Calculated properties

crystal & case & method & remark & result \\
\hline
β-trisilicon tetranitride & defect pair of a silicon antisite on the nitrogen site and a silicon antisite on the nitrogen site, S = 1/2 center of charge -1 and roughly C1 symmetry, on one N site coordinated by 3 Si at 1.73 Å on average and another by 3 Si at 1.73 Å on average & r²SCAN on HSE06 geometries & this charge is never the stable one & sum of N atomic spin populations 0.39 electrons; sum of Si atomic spin populations 0.61 electrons \\
α-quartz silicon(IV) oxide & defect pair of nitrogen on the oxygen site and sulfur on the oxygen site, spin-1/2 center with charge 0 and roughly C1 symmetry & PBEsol on HSE06 geometries & - & sum of N atomic spin populations 0.64 electrons; sum of O atomic spin populations 0.11 electrons; sum of S atomic spin populations 0.23 electrons; sum of Si atomic spin populations 0.03 electrons \\